Simulation summary

HSE06 gives the Y-C pair (Y_Hf–C_O) in ferroelectric orthorhombic hafnium(IV) oxide (in its lowest form at each charge) (remark: not checked against measurements) a lowest of the three principal elastic dipole components, charge -1, Fermi level pinned to the VBM (positive = lattice dilation) of 6.8 eV, a P2 (principal elastic dipole components ordered P1 ≤ P2 ≤ P3, positive = expansive), q = -1, EF = E_VBM of 11.9 eV and a P1 in the -1 charge state for EF = Ev (elastic dipole principal values ordered P1 ≥ P2 ≥ P3, positive for dilatation of the crystal) of 24.4 eV.
DD-r2SCAN gives the Ti-Cl pair (Ti_Si–Cl_C) in 4H-carborundum (in its lowest form at each charge) (remark: not checked against measurements) a lowest of the three principal elastic dipole components, charge +3, Fermi level pinned to the VBM (positive = lattice dilation) of 0.9 eV, a P2 (principal elastic dipole components ordered P1 ≤ P2 ≤ P3, positive = expansive), q = +3, EF = E_VBM of 31.2 eV and a P1 in the +3 charge state for EF = Ev (elastic dipole principal values ordered P1 ≥ P2 ≥ P3, positive for dilatation of the crystal) of 31.2 eV.
r²SCAN predicts that the Sc-Hf pair (Sc_Al–Hf_Al) in wurtzite aluminium nitride (P6_3mc, No. 186) (in its lowest form at each charge) (remark: not checked against measurements) has a lowest principal value of the force dipole tensor at defect charge q = 0 (positive when it dilates the crystal) of 19.1 eV, an intermediate principal elastic dipole component, charge 0 (sign convention: positive = expansive) of 22.0 eV and an elastic dipole tensor, max. principal value (q = 0, > 0 for expansion) of 24.7 eV.
r²SCAN gives an interstitial Ga atom (Ga_i) in cubic yttrium sesquioxide (in the lowest form on its migration path) (remark: not checked against measurements) a lowest of the three principal elastic dipole components, charge +3, Fermi level pinned to the VBM (positive = lattice dilation) of 12.9 eV, a P2 (principal elastic dipole components ordered P1 ≤ P2 ≤ P3, positive = expansive), q = +3, EF = E_VBM of 14.8 eV and a P1 in the +3 charge state for EF = Ev (elastic dipole principal values ordered P1 ≥ P2 ≥ P3, positive for dilatation of the crystal) of 18.0 eV.